DFT results

Formula, Symmetry, Case, Theory, Distance between the Ge-Ge neighbours that the load stretches most (at 0% tensile strain) [Å], Distance between the Ge-Ge neighbours that the load stretches most (at 1% tensile strain) [Å], Distance between the Ge-Ge neighbours that the load stretches most (at 2.5% tensile strain) [Å], Distance between the Ge-Ge neighbours that the load stretches most (at 5% tensile strain) [Å], Distance between the Ge-Ge neighbours that the load stretches most (at 7.5% tensile strain) [Å], Distance between the Ge-Ge neighbours that the load stretches most (at 10% tensile strain) [Å]
Ge, "Fd-3m, No. 227", "periodically ordered alloy containing 1 Ti_Ge per 16 Ge lattice sites, neutral Ge₁₅Ti supercell, space group F-43m, uniaxial tension along [111], all other stress components relaxed", DFT-r2SCAN, 2.480, 2.496, 2.523, 2.570, 2.623, 2.683